Task: estimate the HSE06 ΔSCF on r²SCAN+rVV10 geometries result for a surface Zn atom (bonded to O and 2 F, and to Cl of the adsorbate; 1.3 Å below the adsorbate-free surface's top heavy atom) beside reacted SiCl4 (split into Cl3Si (on O) and Cl (on Zn)) on fluorinated wurtzite ZnO(10-10), with 11.9 F per nm² (coverage 0.75 per nm²) (remark: its lab check passed, but had no case like this; the surface is metastable, as it has a lower form; its calibration, in a metal, may not carry over; other products may be lower).
Answer: core-level Zn 2p3/2 binding energy (from the vacuum level of the adsorbate-free surface, calibrated to one measured line) 1028.92 eV